First-principles data

When tricarbonyl(cycloheptatriene)molybdenum adsorbed on a full inhibitor layer of pyridine (bound by pyridine → C5H4N* + ½ H2; 4.6 per nm²) on clean Mo(110) (at a gas pressure of 10 Pa, in a 1.54 nm² simulation cell) is calculated with transition-state theory on rev-vdW-DF2//r2SCAN+rVV10 (remark: not checked against measurements; with estimated vibrations), the log10 of the fractional coverage of physisorbed or chemisorbed intact molecules in equilibrium with the gas at 250 °C, not counting reactions is -9.7. When HfI4 adsorbed on clean W(110) (at a gas pressure of 10 Pa, in a 1.13 nm² simulation cell) is calculated with transition-state theory on rev-vdW-DF2//r2SCAN+rVV10 (remark: this method missed its lab check on desorption), the log10 of the fractional coverage of physisorbed or chemisorbed intact molecules in equilibrium with the gas at 250 °C, not counting reactions is 0.0. We ran transition-state theory on optB88-vdW//r2SCAN+rVV10 on tetrakis(dimethylamido)zirconium adsorbed on TiN(111) ending in a complete oxygen layer at the would-be nitrogen sites, with every third O atom bonded to H (at a gas pressure of 10 Pa, in a 0.93 nm² simulation cell) (remark: not checked against measurements; a lower, reacted state exists) and found that its log10 of the fractional coverage of physisorbed or chemisorbed intact molecules in equilibrium with the gas at 250 °C, not counting reactions is -7.6. When bis(tert-butylimido)bis(dimethylamido)molybdenum adsorbed on a full inhibitor layer of ethanol (bound by EtOH + OH* → C2H5O* + H2O; 5.4 per nm²) on amorphous Al2O3 with 7.2 OH per nm² (1.11 nm² cell, gas at 10 Pa) is calculated with transition-state theory on optB88-vdW//r2SCAN+rVV10 (remark: not checked against measurements; crowded by its periodic images; one patch of a glass that a learned potential made; the slab has a lower form; with estimated vibrations), the log10 of the fractional coverage of physisorbed or chemisorbed intact molecules in equilibrium with the gas at 250 °C, not counting reactions is -5.1.